Calculated properties

Crystal, Case, Functional, Remark, Result
silyl-transfer reaction RuF5 + Si2Cl6 → Ru(SiCl3)F4 + SiCl3F in the gas phase, -, ωB97M-V on a saddle from the learned potential OrbMol-v2, not checked against measurements; DFT didn't confirm this saddle, "transition-state electronic energy relative to the separated reactants (quartet path, step 1 of 2) -21.0 kJ/mol; transition-state electronic energy relative to the separated reactants (quartet path, step 2 of 2) -122.1 kJ/mol"
gas-phase reaction Ti(N(CH3)2)4 + cyclo[NHSiH2NHSiH2] → Ti(NHSiH2NHSiH2N(CH3)2)(N(CH3)2)3, second reactant: a molecular model of a silazane ring of two Si; surface modeled: silicon nitride, r2SCAN-D4 on a saddle from the learned potential OrbMol-v2, not checked against measurements; DFT didn't confirm this saddle; a structure keeps a stray imaginary mode, Eel(TS) − ΣE_el(isolated reactants) for the singlet path -23.6 kJ/mol
gas-phase addition of BCl3 to OsO4 to form OsO3(BCl2O)Cl, -, PBE0-D3(BJ) on a saddle from the learned potential OrbMol-v2, not checked against measurements; DFT didn't confirm this saddle, relative electronic energy of the singlet TS for step 2 of 2 (separated reactants taken as zero) 42.1 kJ/mol
MoOF4 + Zn(C2H5)2 → MoO(C2H5)F3 + Zn(C2H5)F (gas-phase ligand exchange), -, ωB97M-V on a saddle from the learned potential OrbMol-v2, not checked against measurements; DFT didn't confirm this saddle, Eel(TS) − ΣE_el(isolated reactants) for the singlet path -4.8 kJ/mol